GeBi3SbSe7 [No. 156]
functional: rev-vdW-DF2
formation enthalpy: -0.34 eV atom⁻¹

AgInSeS [No. 24]
functional: PET-OMat-S+D3(BJ) (machine-learned potential)
formation enthalpy: -0.42 eV atom⁻¹

Ni2CuAl3 [No. 99]
functional: MACE-MPA-0 (machine-learned potential)
formation enthalpy: -0.42 eV atom⁻¹

CoNi2Ag3 [No. 8]
functional: r²SCAN
remark: doubtful: it includes the strain energy of another functional's geometry
formation enthalpy: 0.38 eV atom⁻¹

In2GaPAs2 [Imm2]
functional: PET-MAD-S 1.6 (machine-learned potential)
formation enthalpy: -0.38 eV atom⁻¹

NbMo2PtS8 [No. 187]
functional: rVV10
remark: doubtful: it includes the strain energy of another functional's geometry
formation enthalpy: -0.69 eV atom⁻¹

Ti4GeSi7 [No. 5]
functional: PBEsol
formation enthalpy: -0.64 eV atom⁻¹

Rb2ClBr [No. 99]
functional: AM05
remark: doubtful: it includes the strain energy of another functional's geometry
formation enthalpy: -1.78 eV atom⁻¹

AgInI4 [No. 164]
functional: LDA
formation enthalpy: -0.72 eV atom⁻¹

Al2NP [No. 115]
functional: RPBE
formation enthalpy: -0.71 eV atom⁻¹

In5PSb4 [No. 160]
functional: PBE
formation enthalpy: -0.11 eV atom⁻¹

Zr6AlSiC4 [No. 187]
functional: WC
formation enthalpy: -0.90 eV atom⁻¹